Relaxed structures from a DFT study of Rh on Zn's site in MgZn3Se4 (P-43m)

They can include metastable forms and reference structures, such as a clean host or a free molecule. Learned potentials proposed many of the starting structures, and made any amorphous part.

A periodic cell (Mg6RhSe24Zn17, charge +1, atomic moments summing to 1.6 μB), relaxed in r2SCAN with forces of up to 0.13 eV/Å left:
48
Lattice="-5.7376 -5.7376 5.7376 -5.7376 5.7376 5.7376 -5.7376 0 -11.4751" pbc="T T T"
Se -7.202 -1.448 -9.988
Se -9.974 -1.443 -7.232
Se -7.265 1.587 -7.17
Zn -8.512 -2.802 -5.823
Mg -5.707 0.055 -5.761
Zn -8.708 2.933 -5.648
Se -9.956 -4.153 -4.303
Se -7.158 -1.449 -4.302
Se -10.034 1.426 -4.247
Rh -11.48 -2.859 -2.865
Zn -8.575 -0.033 -2.904
Zn -2.87 -0.022 -2.871
Zn -11.479 2.869 -2.867
Zn -5.76 2.861 -2.869
Zn -14.378 -0.037 -2.833
Se -7.162 -4.26 -1.463
Se -4.254 -1.483 -1.464
Se -12.925 1.429 -1.487
Se -7.234 1.449 -1.482
Se -10.014 4.292 -1.488
Se -9.955 -1.564 -1.439
Mg -11.482 -0.039 0.005
Mg -5.748 -0.015 -0.022
Zn -8.62 2.865 -0.017
Zn -8.52 -2.932 0.076
Se -10.001 1.444 1.445
Se -10.005 -4.263 1.489
Se -7.185 -1.465 1.487
Se -12.98 -1.444 1.497
Se -4.312 1.475 1.461
Se -7.223 4.252 1.464
Zn -2.881 0.045 2.825
Zn -5.715 -2.875 2.865
Zn -14.332 0.049 2.911
Zn -8.607 -0.008 2.869
Zn -11.439 2.866 2.851
Zn -5.772 2.862 2.883
Se -7.208 -4.264 4.245
Se -10.03 -1.466 4.251
Se -7.211 1.443 4.292
Se -4.323 4.285 4.303
Zn -8.691 -2.937 5.657
Mg -5.736 -0.041 5.735
Zn -8.595 2.863 5.749
Mg -5.771 -5.684 5.761
Mg -11.468 -0.016 5.76
Se -7.265 -1.571 7.181
Se -9.979 1.448 7.22

A periodic cell (Mg6RhSe24Zn17, charge +1, atomic moments summing to 3.2 μB), relaxed in r2SCAN with forces of up to 0.16 eV/Å left:
48
Lattice="-5.7376 -5.7376 5.7376 -5.7376 5.7376 5.7376 -5.7376 0 -11.4751" pbc="T T T"
Se -7.267 1.473 -7.205
Zn -8.562 -2.826 -5.78
Mg -5.712 0.002 -5.738
Zn -8.652 2.91 -5.697
Se -9.949 -4.257 -4.265
Se -7.194 -1.46 -4.274
Se -10.017 1.462 -4.269
Rh -11.477 -2.866 -2.866
Zn -8.561 0.04 -2.901
Zn -2.868 -0.009 -2.869
Zn -11.476 2.866 -2.87
Zn -5.732 2.857 -2.862
Se -7.196 -4.262 -1.471
Se -9.946 -1.467 -1.476
Se -4.263 -1.473 -1.475
Se -12.937 1.463 -1.469
Se -7.203 1.474 -1.463
Se -10.007 4.26 -1.471
Zn -8.562 -2.899 0.042
Mg -11.484 -0.002 0.009
Mg -5.734 -0.009 -0.011
Mg -0.027 0.005 0.003
Zn -8.607 2.862 0.007
Se -10.006 -4.267 1.471
Se -12.939 -1.476 1.476
Se -7.2 -1.459 1.474
Se -10.003 1.457 1.462
Se -4.279 1.474 1.472
Se -7.214 4.263 1.475
Zn -2.905 -0.033 2.831
Zn -5.745 -2.88 2.858
Zn -14.309 -0.031 2.908
Zn -8.607 -0.005 2.868
Zn -11.457 2.863 2.861
Zn -5.756 2.862 2.874
Se -7.209 -4.264 4.268
Se -10.017 -1.459 4.262
Se -4.28 -1.476 4.264
Se -7.211 1.457 4.275
Se -4.287 4.277 4.276
Zn -8.656 -2.897 5.693
Mg -11.483 -0.008 5.748
Mg -5.735 -0.004 5.73
Zn -8.607 2.862 5.729
Se -7.272 -1.471 7.217
Se -10.012 1.474 7.198
Se -7.208 4.261 7.208
Zn -8.655 0.04 8.638

A periodic cell (Mg6RhSe24Zn17, charge +3), relaxed in r2SCAN with forces of up to 0.11 eV/Å left:
48
Lattice="-5.7376 -5.7376 5.7376 -5.7376 5.7376 5.7376 -5.7376 0 -11.4751" pbc="T T T"
Se -7.214 1.562 -7.281
Zn -8.545 -2.744 -5.795
Mg -11.451 0.027 -5.754
Mg -5.683 0.026 -5.73
Zn -8.689 2.993 -5.657
Se -7.185 -1.442 -4.277
Se -10.015 1.481 -4.268
Se -10.039 -4.161 -4.164
Se -12.947 -1.538 -4.183
Zn -8.522 0.083 -2.962
Zn -2.88 -0.015 -2.86
Zn -11.494 2.89 -2.853
Rh -11.491 -2.832 -2.846
Zn -14.434 0.078 -2.763
Zn -5.747 2.882 -2.824
Se -7.176 -4.247 -1.475
Se -10.023 -1.535 -1.532
Se -4.262 -1.463 -1.46
Se -7.236 1.472 -1.456
Se -12.959 1.48 -1.438
Se -10.027 4.258 -1.449
Mg -11.517 0.028 0.042
Mg -5.75 -0.011 -0.015
Mg -0.074 0.024 0.014
Zn -8.609 2.868 0.031
Zn -8.513 -2.988 0.102
Se -10.029 -4.243 1.505
Se -7.222 -1.461 1.467
Se -12.965 -1.437 1.506
Se -9.999 1.451 1.468
Se -4.317 1.494 1.49
Se -7.227 4.276 1.479
Zn -2.95 -0.06 2.744
Zn -5.737 -2.875 2.838
Zn -8.61 -0.006 2.875
Zn -11.425 2.885 2.862
Zn -5.803 2.888 2.895
Zn -14.308 -0.043 3.01
Se -7.198 -4.252 4.247
Se -10.001 -1.456 4.291
Se -4.277 -1.449 4.259
Se -7.221 1.447 4.285
Se -4.309 4.3 4.297
Zn -8.711 -2.997 5.645
Zn -8.61 2.864 5.715
Mg -11.481 -0.009 5.769
Se -9.984 1.468 7.202
Se -7.211 4.26 7.209

A periodic cell (Mg6RhSe24Zn17, charge -1, atomic moments summing to 1.7 μB), relaxed in r2SCAN with forces of up to 0.12 eV/Å left:
48
Lattice="-5.7376 -5.7376 5.7376 -5.7376 5.7376 5.7376 -5.7376 0 -11.4751" pbc="T T T"
Se -7.218 -1.417 -9.985
Se -7.374 1.465 -7.084
Zn -8.5 -2.857 -5.802
Mg -5.748 0.068 -5.768
Mg -11.469 -5.671 -5.707
Mg -11.506 -0.046 -5.684
Zn -8.71 2.876 -5.676
Se -9.832 -4.278 -4.399
Se -7.164 -1.442 -4.281
Se -12.938 -1.518 -4.224
Se -10.054 1.452 -4.224
Rh -11.472 -3.154 -2.877
Zn -2.87 -0.005 -2.868
Zn -11.476 2.895 -2.869
Zn -5.734 2.86 -2.888
Zn -8.627 -0.046 -2.85
Se -7.181 -4.252 -1.458
Se -10.02 -1.518 -1.513
Se -4.266 -1.474 -1.464
Se -12.898 1.451 -1.517
Se -7.212 1.475 -1.482
Se -9.997 4.321 -1.49
Mg -11.451 -0.047 -0.051
Zn -8.607 -2.812 -0.028
Mg -5.747 0.01 -0.008
Zn -8.624 2.879 -0.027
Se -10.006 1.46 1.447
Se -9.977 -4.255 1.461
Se -12.929 -1.483 1.456
Se -7.197 -1.456 1.481
Se -4.296 1.482 1.46
Se -7.215 4.262 1.466
Zn -14.294 0.031 2.825
Zn -11.472 2.866 2.849
Zn -5.743 -2.875 2.887
Zn -8.612 0.006 2.872
Zn -2.918 0.029 2.914
Zn -5.742 2.867 2.887
Se -7.238 -4.253 4.277
Se -10.024 -1.457 4.262
Se -4.287 -1.481 4.286
Se -7.211 1.462 4.291
Se -4.314 4.294 4.283
Zn -8.609 -2.813 5.766
Mg -11.471 0.011 5.75
Zn -8.591 2.883 5.764
Se -10.004 1.478 7.219
Zn -8.59 -0.045 8.586

A periodic cell (Mg6RhSe24Zn17, charge -3), relaxed in r2SCAN with forces of up to 0.20 eV/Å left:
48
Lattice="-5.7376 -5.7376 5.7376 -5.7376 5.7376 5.7376 -5.7376 0 -11.4751" pbc="T T T"
Se -7.223 -1.43 -9.958
Zn -8.615 0.028 -8.449
Se -7.254 1.539 -7.177
Se -10.031 -1.492 -7.095
Mg -5.753 0.087 -5.818
Zn -8.681 2.767 -5.697
Mg -11.419 -5.653 -5.617
Zn -8.647 -2.946 -5.593
Mg -11.547 -0.047 -5.637
Se -7.114 -1.459 -4.305
Se -10.064 1.428 -4.181
Se -10.099 -4.141 -4.102
Zn -8.472 0.017 -2.861
Zn -2.862 0.007 -2.858
Zn -11.515 2.859 -2.807
Rh -11.53 -2.529 -2.544
Se -4.282 -1.464 -1.481
Se -13.032 1.488 -1.469
Se -7.1 1.572 -1.475
Se -9.996 4.291 -1.477
Se -9.658 -1.402 -1.397
Mg -11.962 -0.734 -0.771
Zn -8.464 -2.858 0.017
Mg -5.733 0.028 0.009
Zn -8.661 2.827 0.009
Se -10.088 1.379 1.331
Se -9.953 -4.261 1.446
Se -12.993 -1.49 1.449
Se -4.276 1.476 1.503
Se -7.214 4.265 1.467
Se -7.137 -1.418 1.557
Zn -11.419 -2.794 2.792
Zn -14.378 0.06 2.776
Zn -8.639 0.119 2.8
Zn -11.411 2.797 2.781
Zn -5.733 2.888 2.902
Zn -5.749 -2.838 2.975
Se -9.977 -1.42 4.217
Se -12.882 1.43 4.244
Se -7.228 -4.279 4.324
Se -7.214 1.5 4.301
Se -4.318 4.306 4.317
Mg -11.46 -0.024 5.722
Zn -8.606 -2.781 5.794
Zn -8.598 2.924 5.764
Se -10.089 1.543 7.191
Se -7.276 -1.446 7.272
Zn -8.677 0.028 8.54

A periodic cell (Mg6RhSe24Zn17, charge -2, atomic moments summing to 0.9 μB), relaxed in r2SCAN with forces of up to 0.17 eV/Å left:
48
Lattice="-5.7376 -5.7376 5.7376 -5.7376 5.7376 5.7376 -5.7376 0 -11.4751" pbc="T T T"
Se -7.223 -1.436 -9.965
Zn -8.613 0.045 -8.512
Se -7.25 1.559 -7.194
Se -10.006 -1.455 -7.115
Mg -5.737 0.088 -5.816
Zn -8.689 2.786 -5.687
Mg -11.439 -5.663 -5.634
Zn -8.622 -2.919 -5.63
Se -7.119 -1.444 -4.314
Se -10.062 -4.164 -4.158
Se -10.064 1.416 -4.194
Zn -8.481 0.008 -2.88
Zn -2.856 -0.002 -2.856
Zn -11.495 2.878 -2.823
Rh -11.505 -2.454 -2.545
Se -4.274 -1.464 -1.476
Se -13.019 1.499 -1.486
Se -7.133 1.547 -1.48
Se -9.99 4.298 -1.482
Se -9.621 -1.357 -1.293
Mg -11.927 -0.659 -0.693
Zn -8.423 -2.905 0.049
Mg -5.753 0.007 -0.004
Zn -8.669 2.822 0.018
Se -10.098 1.375 1.34
Se -9.95 -4.262 1.453
Se -12.993 -1.498 1.463
Se -4.304 1.466 1.491
Se -7.222 4.249 1.474
Se -7.145 -1.429 1.562
Zn -11.429 -2.823 2.813
Zn -14.363 0.064 2.791
Zn -8.666 0.091 2.812
Zn -11.39 2.823 2.778
Zn -5.745 2.879 2.909
Zn -5.734 -2.831 2.969
Se -9.992 -1.443 4.242
Se -12.866 1.442 4.233
Se -7.219 -4.272 4.311
Se -7.234 1.484 4.301
Se -4.322 4.298 4.322
Mg -11.476 -0.03 5.733
Zn -8.633 -2.834 5.77
Mg -5.82 -0.05 5.821
Zn -8.611 2.912 5.767
Se -10.088 1.529 7.198
Se -7.326 -1.458 7.257
Zn -8.696 0.035 8.566

A periodic cell (Mg6RhSe24Zn17, atomic moments summing to 2.5 μB), relaxed in r2SCAN with forces of up to 0.15 eV/Å left:
48
Lattice="-5.7376 -5.7376 5.7376 -5.7376 5.7376 5.7376 -5.7376 0 -11.4751" pbc="T T T"
Se -7.251 1.442 -7.177
Zn -8.589 -2.865 -5.749
Mg -5.725 0.002 -5.74
Zn -8.628 2.874 -5.727
Se -9.967 -4.294 -4.296
Se -7.196 -1.466 -4.273
Se -10.011 1.464 -4.264
Rh -11.478 -2.866 -2.867
Zn -8.587 0.007 -2.878
Zn -2.87 -0.007 -2.869
Zn -11.476 2.863 -2.869
Se -7.197 -4.268 -1.47
Se -4.268 -1.472 -1.469
Se -12.943 1.464 -1.474
Se -7.199 1.475 -1.471
Se -10.003 4.266 -1.475
Se -9.964 -1.44 -1.443
Zn -8.587 -2.874 0.007
Mg -11.476 0.006 0.002
Mg -5.74 -0.002 -0.003
Mg -0.017 0.003 0.004
Zn -8.605 2.865 -0.004
Se -9.998 -4.267 1.467
Se -12.939 -1.473 1.463
Se -7.201 -1.468 1.475
Se -1.476 -1.472 1.476
Se -9.998 1.469 1.469
Se -4.279 1.47 1.468
Se -7.209 4.265 1.471
Zn -11.471 -2.873 2.859
Zn -5.743 -2.872 2.877
Zn -14.327 -0.011 2.871
Zn -8.607 -0.009 2.869
Zn -2.889 -0.012 2.867
Zn -11.47 2.865 2.864
Zn -5.743 2.864 2.873
Se -7.217 -4.266 4.269
Se -10.016 -1.466 4.263
Se -4.277 -1.473 4.276
Se -7.215 1.468 4.267
Se -4.283 4.273 4.274
Zn -8.628 -2.872 5.727
Mg -11.477 -0.001 5.742
Mg -5.741 0.006 5.736
Zn -8.609 2.864 5.74
Se -7.253 -1.44 7.181
Se -10.017 1.476 7.208
Zn -8.628 0.007 8.614

A periodic cell (Mg6RhSe24Zn17, charge +2, atomic moments summing to 0.8 μB), relaxed in r2SCAN with forces of up to 0.12 eV/Å left:
48
Lattice="-5.7376 -5.7376 5.7376 -5.7376 5.7376 5.7376 -5.7376 0 -11.4751" pbc="T T T"
Se -7.208 -1.467 -9.995
Se -7.285 1.564 -7.267
Zn -8.506 -2.786 -5.804
Mg -5.689 0.056 -5.793
Mg -11.469 -0.039 -5.722
Zn -8.707 2.948 -5.679
Se -7.135 -1.438 -4.318
Se -10.022 1.448 -4.274
Se -9.924 -4.178 -4.212
Se -12.988 -1.56 -4.169
Zn -8.517 0.035 -2.973
Rh -11.474 -2.897 -2.873
Zn -2.867 -0.012 -2.875
Zn -11.471 2.874 -2.874
Zn -14.424 0.039 -2.78
Zn -5.734 2.859 -2.849
Se -9.967 -1.56 -1.576
Se -4.252 -1.478 -1.482
Se -12.928 1.454 -1.471
Se -7.23 1.458 -1.48
Se -10.002 4.271 -1.484
Zn -8.52 -2.98 0.039
Mg -11.483 -0.038 -0.024
Mg -5.752 -0.027 -0.034
Zn -8.607 2.864 0.004
Se -9.99 1.419 1.425
Se -10.011 -4.257 1.472
Se -12.946 -1.474 1.465
Se -7.223 -1.476 1.45
Se -4.336 1.471 1.473
Se -7.219 4.256 1.475
Zn -5.741 -2.876 2.842
Zn -2.95 -0.036 2.775
Zn -11.405 2.862 2.823
Zn -8.604 -0.009 2.866
Zn -5.795 2.863 2.904
Zn -14.254 -0.043 2.959
Se -7.199 -4.258 4.258
Se -9.994 -1.474 4.277
Se -4.265 -1.472 4.264
Se -7.216 1.425 4.305
Se -12.868 1.471 4.253
Se -4.332 4.302 4.309
Zn -8.69 -2.978 5.682
Zn -8.603 2.867 5.726
Mg -5.784 -5.684 5.785
Mg -11.46 -0.025 5.768
Se -9.984 1.464 7.211

A periodic cell (Mg6RhSe24Zn17, charge +2, atomic moments summing to 2.4 μB), relaxed in r2SCAN with forces of up to 0.14 eV/Å left:
48
Lattice="-5.7376 -5.7376 5.7376 -5.7376 5.7376 5.7376 -5.7376 0 -11.4751" pbc="T T T"
Se -7.183 -1.455 -9.998
Se -7.271 1.605 -7.206
Zn -8.504 -2.798 -5.846
Mg -5.698 0.045 -5.754
Mg -11.466 -0.04 -5.743
Zn -8.708 2.946 -5.641
Se -9.937 -4.132 -4.271
Se -7.162 -1.46 -4.303
Se -10.026 1.426 -4.257
Rh -11.477 -2.866 -2.872
Zn -8.557 -0.015 -2.922
Zn -2.862 -0.033 -2.875
Zn -11.471 2.861 -2.874
Zn -5.757 2.86 -2.856
Se -7.17 -4.248 -1.478
Se -9.944 -1.587 -1.461
Se -4.248 -1.486 -1.472
Se -12.92 1.428 -1.492
Se -7.233 1.447 -1.478
Se -10.025 4.282 -1.483
Mg -11.485 -0.038 0
Mg -5.739 -0.019 -0.026
Zn -8.615 2.864 -0.016
Zn -8.509 -2.946 0.099
Se -9.989 1.434 1.431
Se -10.009 -4.261 1.495
Se -12.968 -1.453 1.488
Se -7.185 -1.459 1.484
Se -4.294 1.484 1.468
Se -7.219 4.246 1.463
Zn -5.718 -2.875 2.849
Zn -2.895 -0.006 2.795
Zn -11.415 2.852 2.836
Zn -14.306 -0.006 2.937
Zn -8.607 -0.01 2.866
Zn -5.789 2.844 2.887
Se -7.197 -4.265 4.233
Se -10.027 -1.462 4.248
Se -4.242 -1.45 4.243
Se -7.222 1.435 4.3
Se -4.317 4.279 4.292
Zn -8.698 -2.954 5.62
Mg -5.769 -5.691 5.748
Zn -8.595 2.866 5.747
Mg -11.474 -0.017 5.756
Se -7.276 -1.597 7.197
Se -9.979 1.45 7.209
Zn -8.651 -0.013 8.649

A periodic cell (Mg6RhSe24Zn17, charge -2, atomic moments summing to 0.9 μB), relaxed in r2SCAN with forces of up to 0.11 eV/Å left:
48
Lattice="-5.7376 -5.7376 5.7376 -5.7376 5.7376 5.7376 -5.7376 0 -11.4751" pbc="T T T"
Se -7.212 -1.432 -9.982
Zn -8.608 0.046 -8.523
Se -9.991 -1.485 -7.17
Se -7.268 1.53 -7.183
Zn -8.542 -2.929 -5.75
Mg -5.771 0.077 -5.798
Mg -11.45 -5.666 -5.68
Mg -11.508 -0.081 -5.671
Zn -8.671 2.805 -5.727
Se -9.935 -4.226 -4.309
Se -7.161 -1.454 -4.289
Se -10.038 1.418 -4.218
Rh -11.466 -2.87 -2.881
Zn -2.869 -0.008 -2.869
Zn -11.475 2.862 -2.87
Zn -8.61 -0.078 -2.818
Se -7.193 -4.268 -1.461
Se -4.269 -1.474 -1.459
Se -12.915 1.422 -1.522
Se -7.193 1.484 -1.478
Se -10.004 4.307 -1.492
Se -9.938 -1.52 -1.422
Mg -11.451 -0.073 -0.059
Zn -8.557 -2.816 0.029
Mg -5.751 0.006 0.005
Zn -8.627 2.879 -0.035
Se -12.959 -1.491 1.433
Se -10.019 1.472 1.441
Se -9.98 -4.279 1.459
Se -7.164 -1.443 1.54
Se -4.288 1.466 1.463
Se -7.21 4.26 1.459
Zn -11.491 -2.874 2.808
Zn -14.336 0.042 2.786
Zn -5.724 -2.869 2.93
Zn -8.612 0.041 2.873
Zn -11.485 2.863 2.855
Zn -5.73 2.862 2.882
Se -10.057 -1.445 4.203
Se -7.235 -4.276 4.278
Se -7.197 1.47 4.3
Se -4.317 4.281 4.29
Zn -8.66 -2.82 5.71
Mg -11.469 0.008 5.735
Zn -8.589 2.881 5.771
Se -7.284 -1.529 7.171
Se -10.026 1.487 7.214
Zn -8.609 -0.073 8.556

A periodic cell (Mg12RhSe48Zn35, charge +1, atomic moments summing to 1.6 μB), relaxed in r2SCAN:
96
Lattice="5.7376 11.4751 5.7376 5.7376 5.7376 -11.4751 -5.7376 11.4751 -5.7376" pbc="T T T"
Zn -0.007 14.354 -14.336
Zn 2.884 17.248 -14.3
Se 4.257 12.935 -12.927
Se 1.456 15.775 -12.941
Se 4.25 24.409 -12.93
Mg 5.722 5.776 -11.472
Mg 5.737 11.459 -11.47
Zn 2.86 14.356 -11.478
Mg 5.748 17.196 -11.46
Mg 0.007 17.253 -11.469
Mg 5.742 22.953 -11.467
Zn 2.936 20.027 -11.392
Se 4.229 9.916 -10.003
Se 1.474 12.936 -10.011
Se 7.194 12.921 -9.993
Se 4.266 15.737 -10.003
Se -1.472 15.767 -10.028
Se 1.469 18.681 -9.974
Se 7.202 18.681 -10.007
Se 4.281 21.494 -9.983
Se 7.196 24.432 -9.997
Rh 5.733 8.594 -8.592
Zn 2.834 11.467 -8.575
Zn 5.729 14.338 -8.601
Zn 0.007 14.362 -8.628
Zn 2.874 17.193 -8.596
Zn 8.593 17.205 -8.612
Zn -0.002 20.083 -8.574
Zn 5.729 20.06 -8.599
Zn 2.861 22.954 -8.595
Zn 8.594 22.95 -8.609
Se 4.213 7.314 -7.172
Se 7.238 9.905 -7.181
Se 1.429 10.021 -7.194
Se 4.27 12.917 -7.208
Se -1.466 12.952 -7.231
Se 1.473 15.731 -7.204
Se 7.199 15.743 -7.205
Se 4.258 18.675 -7.2
Se 1.469 21.487 -7.196
Se 7.184 21.49 -7.215
Se 4.267 24.426 -7.203
Zn -2.803 14.424 -5.806
Zn 8.534 20.034 -5.792
Zn 2.787 8.691 -5.652
Mg -0.023 11.503 -5.721
Mg 5.724 11.454 -5.728
Zn 2.87 14.329 -5.738
Zn 8.607 14.367 -5.727
Mg 0.022 17.221 -5.739
Mg 5.719 17.198 -5.74
Zn 2.862 20.078 -5.734
Mg 5.723 22.95 -5.732
Se 1.435 7.215 -4.254
Se -1.504 10.033 -4.261
Se 1.478 12.937 -4.257
Se 7.209 12.937 -4.281
Se -4.225 13.053 -4.28
Se -1.443 15.75 -4.262
Se 4.261 15.734 -4.268
Se 10.009 15.779 -4.257
Se 1.466 18.689 -4.256
Se 7.17 18.686 -4.269
Se 4.251 21.49 -4.265
Se 4.269 10.016 -4.237
Zn 2.868 5.754 -2.878
Zn 0.03 14.349 -2.859
Zn 5.738 14.341 -2.879
Zn -2.857 17.199 -2.886
Zn 2.86 17.205 -2.869
Zn 8.578 17.237 -2.889
Zn -0.017 20.084 -2.868
Zn 5.702 20.088 -2.863
Zn 2.847 22.955 -2.876
Zn -0.032 8.624 -2.85
Zn 2.874 11.489 -2.835
Se 1.458 4.287 -1.49
Se 4.266 7.196 -1.46
Se 1.467 9.999 -1.462
Se 4.281 12.955 -1.455
Se 1.472 15.75 -1.458
Se 7.213 15.761 -1.472
Se 4.252 18.684 -1.465
Se 1.449 21.5 -1.454
Se -1.438 12.953 -1.45
Zn 2.857 8.588 0.002
Mg 5.727 11.465 0.009
Zn 2.864 14.342 0.001
Zn 8.6 14.343 -0.001
Mg 5.722 17.216 -0.003
Zn 2.853 20.085 -0.002
Se 4.25 9.995 1.471
Se 7.195 12.948 1.459
Se 4.258 15.751 1.468
Zn 5.728 14.349 2.849
Se 4.258 12.949 4.255

A periodic cell (Mg12RhSe48Zn35, charge -1, atomic moments summing to 1.7 μB), relaxed in r2SCAN:
96
Lattice="5.7376 11.4751 5.7376 5.7376 5.7376 -11.4751 -5.7376 11.4751 -5.7376" pbc="T T T"
Zn 2.853 11.497 -14.325
Zn 0.001 14.397 -14.335
Se 1.476 15.803 -12.959
Se 4.262 12.94 -12.908
Se 4.268 24.446 -12.938
Mg 0 11.5 -11.479
Zn 2.853 14.371 -11.493
Mg 5.737 17.235 -11.471
Mg -0.03 17.275 -11.509
Zn 2.845 20.143 -11.515
Mg 5.732 22.98 -11.468
Zn 2.885 8.652 -11.44
Mg 5.714 11.429 -11.421
Se 4.293 9.951 -9.959
Se 1.489 12.956 -10.027
Se -1.456 15.769 -10.015
Se 4.271 15.755 -10.011
Se 1.474 18.705 -10.023
Se 7.211 18.696 -9.996
Se 4.27 21.503 -10.005
Se 7.201 24.45 -9.997
Zn 2.906 11.441 -8.65
Zn 0.031 14.362 -8.652
Zn 2.841 5.782 -8.555
Rh 5.744 8.323 -8.613
Zn 0.003 8.629 -8.601
Zn -2.87 11.491 -8.608
Zn 8.583 11.451 -8.571
Zn 5.735 14.337 -8.611
Zn 2.864 17.231 -8.626
Zn 8.614 17.223 -8.588
Zn 5.732 20.102 -8.607
Zn 2.869 22.977 -8.614
Se 7.184 9.965 -7.267
Se -1.411 12.954 -7.27
Se 1.453 10.043 -7.209
Se 4.271 12.941 -7.211
Se 1.479 15.759 -7.22
Se 7.203 15.751 -7.204
Se 4.267 18.691 -7.21
Se 10.006 18.7 -7.195
Se 1.467 21.503 -7.214
Se 7.194 21.493 -7.203
Se 4.268 24.451 -7.207
Se 4.106 7.225 -7.081
Mg 5.767 11.434 -5.791
Zn 2.875 14.34 -5.755
Zn -2.769 14.383 -5.806
Zn 2.868 2.896 -5.728
Mg -0.008 5.749 -5.73
Zn -2.868 8.627 -5.737
Zn 2.782 8.644 -5.674
Mg -5.706 11.532 -5.708
Mg -0.01 11.495 -5.74
Zn 8.623 14.378 -5.715
Mg 0.019 17.237 -5.747
Mg 5.737 17.224 -5.735
Zn 2.875 20.103 -5.748
Se -4.096 12.956 -4.407
Se -1.445 9.997 -4.265
Se 4.258 10.038 -4.267
Se 1.467 12.96 -4.271
Se 7.195 12.952 -4.285
Se 4.264 15.748 -4.274
Se -1.439 15.785 -4.273
Se 1.478 18.707 -4.273
Se 7.189 18.699 -4.27
Se 4.269 21.5 -4.276
Se 1.417 7.209 -4.218
Se 10.002 15.802 -4.248
Zn 2.866 5.749 -2.877
Zn 5.737 8.624 -2.894
Zn -2.84 11.522 -2.916
Zn 2.862 11.487 -2.866
Zn 5.731 14.341 -2.871
Zn -0.001 14.365 -2.87
Zn 2.869 17.225 -2.873
Zn 0.004 20.101 -2.859
Zn 0.002 2.893 -2.847
Zn -0.025 8.605 -2.826
Se 1.483 4.293 -1.466
Se 4.279 7.223 -1.48
Se 1.464 10.019 -1.457
Se -1.455 12.97 -1.463
Se 4.258 12.955 -1.461
Se 7.175 15.735 -1.46
Se 1.469 15.768 -1.46
Se 4.266 18.693 -1.47
Se 1.467 21.502 -1.468
Zn 2.864 8.605 -0.001
Mg 5.736 11.488 0.004
Zn 2.867 14.366 0.01
Se 1.473 7.208 1.466
Se 4.267 10.017 1.47
Se 7.198 12.963 1.473
Se 4.258 15.765 1.486

A periodic cell (Mg12RhSe48Zn35, atomic moments summing to 2.5 μB), relaxed in r2SCAN:
96
Lattice="5.7376 11.4751 5.7376 5.7376 5.7376 -11.4751 -5.7376 11.4751 -5.7376" pbc="T T T"
Zn 2.867 11.473 -14.342
Zn -0.004 14.35 -14.344
Se 4.269 12.946 -12.939
Se 1.469 15.754 -12.949
Se 4.27 18.686 -12.94
Mg 5.738 5.744 -11.471
Zn 2.861 8.613 -11.474
Mg 0.001 11.477 -11.473
Mg 5.74 11.477 -11.468
Zn 2.862 14.348 -11.479
Mg 0.001 17.217 -11.474
Zn 2.879 20.087 -11.467
Se 4.248 10.021 -10.009
Se 1.464 12.955 -10.006
Se -1.473 15.749 -10.002
Se 4.267 15.743 -10.01
Se 1.472 18.688 -10.011
Se 4.274 21.488 -10.001
Rh 5.741 8.606 -8.599
Zn 2.854 11.481 -8.605
Zn -0.003 14.347 -8.608
Zn 5.733 14.34 -8.608
Zn 2.867 17.209 -8.614
Zn 5.733 20.079 -8.606
Zn 2.868 22.952 -8.61
Se 4.24 7.199 -7.189
Se 1.465 10.008 -7.205
Se 7.237 10.026 -7.196
Se -1.464 12.944 -7.212
Se 4.267 12.939 -7.208
Se 1.473 15.742 -7.209
Se 7.205 15.743 -7.21
Se 4.268 18.677 -7.209
Se 10.004 18.689 -7.199
Se 1.471 21.482 -7.21
Se 7.201 21.482 -7.211
Se 4.268 24.422 -7.205
Zn 2.867 2.868 -5.735
Mg 0 5.739 -5.734
Zn 2.852 8.607 -5.729
Mg 0 11.479 -5.735
Mg 5.737 11.474 -5.738
Zn -2.859 14.344 -5.744
Zn 2.87 14.339 -5.74
Zn 8.605 14.349 -5.736
Mg 0.006 17.215 -5.74
Mg 5.738 17.212 -5.735
Zn 2.871 20.08 -5.742
Se 1.463 7.207 -4.258
Se -1.465 10.002 -4.271
Se 4.267 10.003 -4.271
Se -4.24 12.938 -4.279
Se 1.47 12.946 -4.268
Se 7.204 12.948 -4.27
Se -1.465 15.746 -4.274
Se 4.266 15.742 -4.267
Se 10.003 15.753 -4.265
Se 1.472 18.684 -4.271
Se 7.208 18.683 -4.268
Se 4.269 21.481 -4.268
Zn -0.003 2.87 -2.869
Zn 2.86 5.732 -2.863
Zn -0.004 8.607 -2.867
Zn 5.737 8.604 -2.872
Zn -2.857 11.472 -2.87
Zn 2.866 11.47 -2.871
Zn -0.002 14.345 -2.872
Zn 5.731 14.338 -2.867
Zn -2.849 17.219 -2.871
Zn 2.865 17.209 -2.869
Zn 8.596 17.207 -2.864
Zn 0.005 20.086 -2.874
Zn 5.737 20.078 -2.869
Zn 2.867 22.948 -2.87
Se 1.466 4.265 -1.462
Se 4.269 7.205 -1.471
Se 1.468 10.007 -1.47
Se 4.265 12.94 -1.467
Se 1.466 15.745 -1.47
Se 7.199 15.737 -1.467
Se -1.46 18.695 -1.467
Se 4.269 18.679 -1.469
Se 1.468 21.486 -1.469
Zn 2.867 8.604 -0.005
Mg 0.003 11.477 0.002
Mg 5.74 11.475 0.001
Zn 2.867 14.345 -0.003
Mg 0.003 17.218 0.002
Zn 2.869 20.082 -0.005
Se 1.474 7.207 1.474
Se 4.267 10.005 1.467
Se 1.471 12.946 1.472
Se 7.206 12.947 1.471
Se 4.265 15.745 1.47
Se 1.471 18.689 1.472
Zn 2.872 11.473 2.871
